[PBEsol] Ru5 Si4 Ta1(101) slab in P4/mmm, 5.7 Å thick film: surface energy = 2.87 J/m²
[PBEsol] Cu1 Pt2(001) slab in Pnma, 16.2 Å thick film: density of states within about 0.2 eV of the Fermi level = 0.919 states/eV per atom
[PET-MAD-S 1.6 (machine-learned potential)] W8Ru in I4/mmm: elastic constant C44 = 123.3 GPa, Poisson's ratio (Hill average) = 0.280, longitudinal speed of sound in a polycrystal = 4.759 km/s, transverse speed of sound in a polycrystal = 2.632 km/s, elastic Debye temperature = 348.8 K
[HSE06] As4 Co1 Rh3 S4 in R3: calculated band gap = 1.86 eV
[AM05] Hf1 O6 V2(110) slab in C2/m, 6.5 Å thick film: net moment = 0.22 μB per atom
[r²SCAN+SOC] Ge1 Ir2 Mg4 Si1 in P-6m2, arsenic atom occupying a germanium lattice site (As_Ge), site fraction 1/4: substitution energy = -0.12 eV
[HISS] Ba4CaAg in P4/mmm, (110) surface, 8.7 Å film: calculated band gap = 0.00 eV
[HSE06] Mo4 S1 Se5 Te2 in P1, neutral selenium vacancy (V_Se) (site 5 of 5), 24-atom host supercell: calculated widest gap near the Fermi level = 0.246 eV, calculated gap between filled and empty levels = 0.246 eV
[HSE06] As3 Bi5 Se12 in Pm: mean distance from Bi to its 7 nearest neighbours = 3.121 Å, mean distance from As to its 7 nearest neighbours = 3.058 Å
[PBEsol] Se3 Ti2(10-11) slab in R-3c, 7.8 Å thick film: ionization potential = 4.83 eV
[HSE06] BeO in P42/mnm: calculated widest gap near the Fermi level = 9.149 eV, calculated gap between filled and empty levels = 9.149 eV [observed: BeO (P63mc): band gap 10.6 eV]
[HISS] Cl1 H1 Ni1 O1 in Cm, gold atom occupying a nickel lattice site (Au_Ni), site fraction 1/9: calculated gap between filled and empty levels = 2.893 eV, net spin moment of the cell = 17 μB, largest spin moment on one atom = 1.744 μB
[r²SCAN+rVV10] Pb3O4 in Pbam, Ru substituting for Pb (site 2 of 2), 1 in 12: calculated widest gap near the Fermi level = 0.612 eV, calculated gap between filled and empty levels = 0.612 eV [observed: undoped Pb3O4 (red lead, P42/mbc): band gap 2.25 eV]
[HSE06] Rh3 Ta1, film with its surfaces parallel to the (111) planes, approximately 11 Å thick, with Zn on the outermost Rh sites: density of states within about 0.2 eV of the Fermi level = 0.434 states/eV per atom
[PET-OMAD-S (machine-learned potential)] S7 Se1 Zr4 in R3m: transverse speed of sound in a polycrystal = 2.576 km/s, elastic Debye temperature = 299.6 K
[r2SCAN] Cu1 Ti2 W1(110) slab in P4/mmm, 4.5 Å thick film: density of states within about 0.2 eV of the Fermi level = 0.906 states/eV per atom
[r2SCAN] Hg4 Mg2 Mn1 Te8 Zn1 in I-42m: energy of formation = -0.50 eV per atom
[optPBE-vdW] Cu4 In1 Pd7(001) slab in P-1, 6.6 Å thick film (remark: doubtful: it includes the strain energy of another functional's geometry): surface energy = 1.43 J/m²
[MACE-MPA-0 (machine-learned potential)] Co4 Fe1 Ni12 Pt1 in P-1: transverse speed of sound in a polycrystal = 3.230 km/s, elastic Debye temperature = 478.0 K
[HSE06] Cd1 Cu2 S2 Se2 Sn1 in Fmm2: calculated gap between filled and empty levels = 0.940 eV
[r2SCAN] As4 Ca3 Eu1 Ge2 in Cm: density of states within about 0.4 eV of the Fermi level = 0.625 states/eV per atom, spin polarisation near the Fermi level = 92.85 %, largest spin moment on one atom = 6.536 μB
[LDA] In1 Pd6 W1 in P4/mmm, neutral tungsten vacancy (V_W), 32-atom simulation cell, with respect to the elemental phases (remark: doubtful: it includes the strain energy of another functional's geometry): defect formation energy = 0.73 eV
[BEEF-vdW] LiAcSbH in P3m1, neutral Ac vacancy, 32-atom cell (remark: doubtful: the moment doesn't fit the electron count, so bands are partly filled on this k-mesh): net spin moment of the cell = 0.524 μB, largest spin moment on one atom = 0.065 μB
[HSE06] SrIrCoO6 in P312, (11-20) surface, 5.1 Å film: ionization potential = 7.28 eV
[DD-r²SCANH] LT-ZrMo2O8: calculated band gap = 5.80 eV
[r2SCAN] Ni1 Pd1 Sn2(10-10) slab in P-3m1, 10.4 Å thick film (remark: doubtful): density of states within about 0.2 eV of the Fermi level = 0.473 states/eV per atom
[r2SCAN] K2TlVSe4 in I-42m, (001) surface, 7.6 Å film: electron affinity = 4.03 eV
[HSE06] tetragonal MoGe2, gold atom occupying a germanium lattice site (Au_Ge), site fraction 1/18: density of states within about 0.4 eV of the Fermi level = 0.299 states/eV per atom
[HSE03] O2 Sn1 V1(11-20) slab in R-3m, 9.1 Å thick film: calculated band gap = 0.00 eV
[r2SCAN] AgHg2AlS4 in I-42m, Sb substituting for Hg, 1 in 8: lattice constant a = 5.884 Å, lattice constant c = 11.12 Å, mean distance from the doped site to its 4 nearest neighbours = 2.673 Å, change in volume per atom = 2.209 %
[SOGGA11] Au4 Sc1 Sr2 Y1 Zn4 in C2/m: energy of formation = -0.63 eV per atom
[r2SCAN] Ga5P3As2 in C2, (100) surface, 4.4 Å film: electron affinity = 4.62 eV